DFT results

gaseous Ta(CH2SiMe3)Cl4, name: tetrachloro(trimethylsilylmethyl)tantalum by ωB97X-D3(BJ) → largest chlorine–tantalum–chlorine bond angle 177 degrees